Al3InZn2O8 (#8), neutral native zinc interstitial, 28-atom supercell, elemental reference states
functional: PBEsol
remark: doubtful: it includes the strain energy of another functional's geometry
formation energy E_f: 4.07 eV

SnGeSb4Te8 (#10)
functional: rev-vdW-DF2
E_form: -0.15 eV per atom

ZrHfO4 (#59)
functional: HSE06@PBE
calculated energy band gap: 6.24 eV

MoW3Te8 (#187), neutral tellurium-site vacancy (site 3 of 4), simulation box of 36 atoms
functional: rev-vdW-DF2
mean outward displacement of first-shell atoms from the defect site: -0.236 Å
max. displacement of host atoms: 0.271 Å

Pd2SeTe (11-20) (#187), 4.1 Å thick film
functional: PBE
density of states N(E) averaged over approximately EF ± 0.2 eV: 1.185 states/eV per atom

Cr2ZnO4 (#141)
functional: PBE0
calculated maximum gap around the Fermi energy: 4.976 eV
calculated E_gap (HOMO-LUMO): 4.976 eV
largest local magnetic moment (spin contribution): 2.892 Bohr magnetons

WSnO5 (#6)
functional: r2SCAN
calculated maximum gap around the Fermi energy: 2.087 eV
calculated E_gap (HOMO-LUMO): 2.087 eV

quartz (SiO2) (#154), (0001) surface, 9.1 Å thick film
functional: r²SCAN+rVV10
CBM depth below vacuum: 4.44 eV
experiment: SiO2 (amorphous): electron affinity 0.9 eV (298 K)